| Formula | Symmetry | Case | measured | Functional | Calculated electronic band gap [eV] |
|---|---|---|---|---|---|
| K4Ag3AuZr2S8 | C2, monoclinic | +0.8% uniaxial strain along [001] | - | HSE06 | 2.62 |
| RbVCl6 | C2/m, monoclinic | - | - | r²SCAN | 1.02 |
| Ag2MgGeS4 | I-42m, tetragonal | on the lattice of K2MgGeS4 | - | PBEsol | 0.32 |
| C6FCl2N3O6 | C2 | at 1.5 GPa | - | r2SCAN+D3(BJ) | 2.63 |
| hcp ruthenium metal | P6_3/mmc, hexagonal | +1.6% biaxial strain in the (0001) plane, other dimensions held | unstrained Ru (hexagonal, P63/mmc): band gap = 0 eV (a metal, no gap) | HSE06 | 0.00 |
| high-pressure orthorhombic iron tetraphosphide | - | - | FeP4 (monoclinic, P21/c): band gap = 0.32 eV (300 K, thermal gap, twice the resistivity activation energy, resistivity vs temperature) | PBEsol+DMFT | 0.82 |
| MgCd2Sn2O5 | Cm | - | - | HSE06 | 1.52 |
| C3I3N3 | R-3c, rhombohedral | - | - | HSE06+D3(BJ) | 3.65 |